Computed values

OH⁻-induced rupture of the Ge–Ge bond in the model germanium cluster GeH(GeH₃)₂-GeH₃ in water with N(CH₃)₄⁺ present (explicit solvation by 3 extra waters, 1 molar etchant in preassociated form, direct channel, not via an adduct) was studied in PBE0-D3(BJ)/SMD//B3LYP-D4 (remark: this method missed its lab check), where its G_rel of the reactant complex (RC) at 25 °C, with the infinitely separated reactants set to zero equals 24.8 kJ/mol, its Gibbs energy with respect to the infinitely separated reactants of the intermediate with the bond cleaved and a new group attached to the centre at 25 °C equals 82.6 kJ/mol, its TS2 free energy referenced to the free reactants (H-transfer step, T = 25 °C) equals 100.9 kJ/mol and its relative Gibbs energy of the post-reaction complex (25 °C, separated reactants as zero) equals 48.4 kJ/mol.